Ca3Zr2O7 [Cmcm, #63], electrons in the conduction band | r2SCAN + spin-orbit coupling | Seebeck coefficient (1e+18 cm⁻³ doping, 900 K) -636 μV/K | Seebeck coefficient (1e+19 cm⁻³ doping, 900 K) -438 μV/K | Seebeck coefficient (1e+20 cm⁻³ doping, 900 K) -245 μV/K | Seebeck coefficient (1e+21 cm⁻³ doping, 900 K) -85 μV/K
TmVO4 [I41/amd] | DFT (r2SCAN) | root-mean-square displacement of Tm along one axis at 0 K 0.030 angstrom | root-mean-square displacement of V along one axis at 0 K 0.036 angstrom | root-mean-square displacement of O along one axis at 0 K 0.060 angstrom